According to r2SCAN, MgIr3B2 [P6/mmm] (remark: metallic, and in good metals electrons carry most of the heat) has a ratio of bulk modulus to shear modulus of 1.98, a speed of longitudinal sound waves of 5.65 km/s, a shear wave velocity of 3.10 km/s, a mean sound velocity vm of 3.46 km/s, a Debye temperature (ΘD) of 440 K and a κL,min of 1.2 W/(m K).
According to r2SCAN+rVV10, UO₂(OH)₂ [Cmce] has a ratio of bulk modulus to shear modulus of 2.24, a speed of longitudinal sound waves of 3.91 km/s, a shear wave velocity of 2.07 km/s, a mean sound velocity vm of 2.32 km/s, a Debye temperature (ΘD) of 315 K and a κL,min of 0.94 W/(m K).
According to r2SCAN+U, U₃F₁₂·H₂O [Cm] has a ratio of bulk modulus to shear modulus of 2.04, a speed of longitudinal sound waves of 4.51 km/s, a shear wave velocity of 2.46 km/s, a mean sound velocity vm of 2.74 km/s, a Debye temperature (ΘD) of 344 K and a κL,min of 0.93 W/(m K).
According to r2SCAN, Cr2CoB2 [P4/mbm] (remark: metallic, and in good metals electrons carry most of the heat) has a ratio of bulk modulus to shear modulus of 1.42, a speed of longitudinal sound waves of 8.49 km/s, a shear wave velocity of 5.12 km/s, a mean sound velocity vm of 5.66 km/s, a Debye temperature (ΘD) of 812 K and a κL,min of 2.4 W/(m K).
According to r2SCAN, Y₃NiAlS₇ [P6₃] has a ratio of bulk modulus to shear modulus of 1.76, a speed of longitudinal sound waves of 5.50 km/s, a shear wave velocity of 3.13 km/s, a mean sound velocity vm of 3.48 km/s, a Debye temperature (ΘD) of 379 K and a κL,min of 0.88 W/(m K).
At the r2SCAN+rVV10 level, C₁₂H₁₂AgK₅N₂O₂₂S₄ [P1̄] shows a ratio of bulk modulus to shear modulus of 2.24, a speed of longitudinal sound waves of 4.43 km/s, a shear wave velocity of 2.35 km/s, a mean sound velocity vm of 2.62 km/s, a Debye temperature (ΘD) of 346 K and a κL,min of 1.0 W/(m K).
At the r2SCAN level, TiRuIrIn [F4̄3m] shows a ratio of bulk modulus to shear modulus of 2.05, a speed of longitudinal sound waves of 5.49 km/s, a shear wave velocity of 2.99 km/s, a mean sound velocity vm of 3.33 km/s, a Debye temperature (ΘD) of 398 K and a κL,min of 1.0 W/(m K).
At the r2SCAN level, KVO₂(IO₃)₂·H₂O [P2₁2₁2₁] shows a ratio of bulk modulus to shear modulus of 1.94, a speed of longitudinal sound waves of 3.36 km/s, a shear wave velocity of 1.86 km/s, a mean sound velocity vm of 2.07 km/s, a Debye temperature (ΘD) of 255 K and a κL,min of 0.67 W/(m K).
At the r2SCAN level, UFeGa₅ [P4/mmm] (remark: metallic, and in good metals electrons carry most of the heat) shows a ratio of bulk modulus to shear modulus of 1.44, a speed of longitudinal sound waves of 4.58 km/s, a shear wave velocity of 2.75 km/s, a mean sound velocity vm of 3.04 km/s, a Debye temperature (ΘD) of 348 K and a κL,min of 0.83 W/(m K).
According to r2SCAN, BaYSi₄ [Pbam] (remark: metallic, and in good metals electrons carry most of the heat) has a ratio of bulk modulus to shear modulus of 2.22, a speed of longitudinal sound waves of 5.01 km/s, a shear wave velocity of 2.66 km/s, a mean sound velocity vm of 2.97 km/s, a Debye temperature (ΘD) of 312 K and a κL,min of 0.71 W/(m K).
At the r2SCAN level, Nb₆AuIn [Pm3̄] (remark: metallic, and in good metals electrons carry most of the heat) shows a ratio of bulk modulus to shear modulus of 3.74, a speed of longitudinal sound waves of 4.93 km/s, a shear wave velocity of 2.19 km/s, a mean sound velocity vm of 2.47 km/s, a Debye temperature (ΘD) of 280 K and a κL,min of 0.75 W/(m K).
At the r2SCAN level, YMgAu₄Ga₂ [R3̄m] (remark: metallic, and in good metals electrons carry most of the heat) shows a ratio of bulk modulus to shear modulus of 4.03, a speed of longitudinal sound waves of 3.33 km/s, a shear wave velocity of 1.44 km/s, a mean sound velocity vm of 1.63 km/s, a Debye temperature (ΘD) of 182 K and a κL,min of 0.49 W/(m K).
According to r2SCAN, SrRhGeN [P4/nmm] (remark: metallic, and in good metals electrons carry most of the heat) has a ratio of bulk modulus to shear modulus of 2.06, a speed of longitudinal sound waves of 5.21 km/s, a shear wave velocity of 2.83 km/s, a mean sound velocity vm of 3.15 km/s, a Debye temperature (ΘD) of 360 K and a κL,min of 0.89 W/(m K).
According to r2SCAN, Y₂CuZn [Fm3̄m] (remark: metallic, and in good metals electrons carry most of the heat) has a ratio of bulk modulus to shear modulus of 2.03, a speed of longitudinal sound waves of 4.42 km/s, a shear wave velocity of 2.41 km/s, a mean sound velocity vm of 2.69 km/s, a Debye temperature (ΘD) of 287 K and a κL,min of 0.66 W/(m K).
At the r2SCAN level, Ba₆Pt₂Se [R3] (remark: metallic, and in good metals electrons carry most of the heat) shows a ratio of bulk modulus to shear modulus of 2.15, a speed of longitudinal sound waves of 2.44 km/s, a shear wave velocity of 1.31 km/s, a mean sound velocity vm of 1.46 km/s, a Debye temperature (ΘD) of 121 K and a κL,min of 0.22 W/(m K).
At the r2SCAN level, LaAuO2 [Immm] shows a ratio of bulk modulus to shear modulus of 3.13, a speed of longitudinal sound waves of 3.85 km/s, a shear wave velocity of 1.82 km/s, a mean sound velocity vm of 2.05 km/s, a Debye temperature (ΘD) of 230 K and a κL,min of 0.59 W/(m K).
According to r2SCAN, HfTi₄Bi₄ [I4/m] (remark: metallic, and in good metals electrons carry most of the heat) has a ratio of bulk modulus to shear modulus of 2.01, a speed of longitudinal sound waves of 3.14 km/s, a shear wave velocity of 1.72 km/s, a mean sound velocity vm of 1.92 km/s, a Debye temperature (ΘD) of 197 K and a κL,min of 0.44 W/(m K).
At the r2SCAN level, MgO [Fm3̄m] shows a ratio of bulk modulus to shear modulus of 1.24, a speed of longitudinal sound waves of 9.82 km/s, a shear wave velocity of 6.13 km/s, a mean sound velocity vm of 6.75 km/s, a Debye temperature (ΘD) of 956 K and a κL,min of 2.8 W/(m K). Measurements on it find a longitudinal speed of sound of 9.709 km/s (rock salt, 293 K, Hill average of single-crystal constants, resonance), a transverse speed of sound of 6.04 km/s (rock salt, 293 K, Hill average of single-crystal constants, resonance) and a Debye temperature of 950 K (from elastic constants, approximate value).
At the r2SCAN level, Hf₄InGeC₂ [P6̄m2] (remark: metallic, and in good metals electrons carry most of the heat) shows a ratio of bulk modulus to shear modulus of 1.46, a speed of longitudinal sound waves of 5.00 km/s, a shear wave velocity of 2.99 km/s, a mean sound velocity vm of 3.31 km/s, a Debye temperature (ΘD) of 385 K and a κL,min of 0.93 W/(m K).
According to r2SCAN, PrNiB₄ [I4/mmm] (remark: metallic, and in good metals electrons carry most of the heat) has a ratio of bulk modulus to shear modulus of 1.25, a speed of longitudinal sound waves of 7.86 km/s, a shear wave velocity of 4.89 km/s, a mean sound velocity vm of 5.39 km/s, a Debye temperature (ΘD) of 729 K and a κL,min of 2.0 W/(m K).
At the r2SCAN level, Mg3Ag4Ga [I4/mmm] (remark: metallic, and in good metals electrons carry most of the heat) shows a ratio of bulk modulus to shear modulus of 2.54, a speed of longitudinal sound waves of 4.15 km/s, a shear wave velocity of 2.11 km/s, a mean sound velocity vm of 2.36 km/s, a Debye temperature (ΘD) of 271 K and a κL,min of 0.69 W/(m K).
At the r2SCAN level, Sc3AuIn2 [P4/mmm] (remark: metallic, and in good metals electrons carry most of the heat) shows a ratio of bulk modulus to shear modulus of 2.09, a speed of longitudinal sound waves of 4.28 km/s, a shear wave velocity of 2.31 km/s, a mean sound velocity vm of 2.58 km/s, a Debye temperature (ΘD) of 277 K and a κL,min of 0.64 W/(m K).
According to r2SCAN, MnPd₄Al₃ [R3̄m] (remark: metallic, and in good metals electrons carry most of the heat) has a ratio of bulk modulus to shear modulus of 3.08, a speed of longitudinal sound waves of 5.34 km/s, a shear wave velocity of 2.54 km/s, a mean sound velocity vm of 2.86 km/s, a Debye temperature (ΘD) of 350 K and a κL,min of 0.98 W/(m K).
According to r2SCAN, Ba₂PtAg [Amm2] (remark: metallic, and in good metals electrons carry most of the heat) has a ratio of bulk modulus to shear modulus of 2.17, a speed of longitudinal sound waves of 2.71 km/s, a shear wave velocity of 1.45 km/s, a mean sound velocity vm of 1.62 km/s, a Debye temperature (ΘD) of 151 K and a κL,min of 0.31 W/(m K).
At the r2SCAN level, VGe2 [P6222] (remark: metallic, and in good metals electrons carry most of the heat) shows a ratio of bulk modulus to shear modulus of 1.27, a speed of longitudinal sound waves of 6.28 km/s, a shear wave velocity of 3.89 km/s, a mean sound velocity vm of 4.29 km/s, a Debye temperature (ΘD) of 525 K and a κL,min of 1.3 W/(m K).
According to r2SCAN, La₂CoAgZn [P4/mmm] (remark: metallic, and in good metals electrons carry most of the heat) has a ratio of bulk modulus to shear modulus of 2.43, a speed of longitudinal sound waves of 3.60 km/s, a shear wave velocity of 1.86 km/s, a mean sound velocity vm of 2.08 km/s, a Debye temperature (ΘD) of 212 K and a κL,min of 0.48 W/(m K).
At the r2SCAN level, Y3CuZn3 [C2/m] (remark: metallic, and in good metals electrons carry most of the heat) shows a ratio of bulk modulus to shear modulus of 2.50, a speed of longitudinal sound waves of 4.28 km/s, a shear wave velocity of 2.19 km/s, a mean sound velocity vm of 2.45 km/s, a Debye temperature (ΘD) of 263 K and a κL,min of 0.62 W/(m K).
At the r2SCAN level, Ti₂PdGe₂ [C2/m] (remark: metallic, and in good metals electrons carry most of the heat) shows a ratio of bulk modulus to shear modulus of 2.87, a speed of longitudinal sound waves of 5.47 km/s, a shear wave velocity of 2.67 km/s, a mean sound velocity vm of 3.00 km/s, a Debye temperature (ΘD) of 354 K and a κL,min of 0.95 W/(m K).
According to r2SCAN, VPt₉Al₂ [P4/mmm] (remark: metallic, and in good metals electrons carry most of the heat) has a ratio of bulk modulus to shear modulus of 2.50, a speed of longitudinal sound waves of 4.69 km/s, a shear wave velocity of 2.39 km/s, a mean sound velocity vm of 2.68 km/s, a Debye temperature (ΘD) of 326 K and a κL,min of 0.88 W/(m K).
According to r2SCAN, Ti6InSb [Amm2] (remark: metallic, and in good metals electrons carry most of the heat) has a ratio of bulk modulus to shear modulus of 2.32, a speed of longitudinal sound waves of 5.44 km/s, a shear wave velocity of 2.85 km/s, a mean sound velocity vm of 3.18 km/s, a Debye temperature (ΘD) of 362 K and a κL,min of 0.90 W/(m K).
According to r2SCAN, L12 UIn₃ (remark: metallic, and in good metals electrons carry most of the heat) has a ratio of bulk modulus to shear modulus of 1.58, a speed of longitudinal sound waves of 3.62 km/s, a shear wave velocity of 2.12 km/s, a mean sound velocity vm of 2.35 km/s, a Debye temperature (ΘD) of 240 K and a κL,min of 0.51 W/(m K). In experiments on it, the Debye temperature is 174 K (AuCu3 type, powder, 0 K, calorimetric, approximate, not corrected for antiferromagnetic contribution, low-temperature specific heat).
At the r2SCAN level, Ba₂SiO₄ [P2₁/m] shows a ratio of bulk modulus to shear modulus of 2.08, a speed of longitudinal sound waves of 3.62 km/s, a shear wave velocity of 1.96 km/s, a mean sound velocity vm of 2.19 km/s, a Debye temperature (ΘD) of 250 K and a κL,min of 0.62 W/(m K).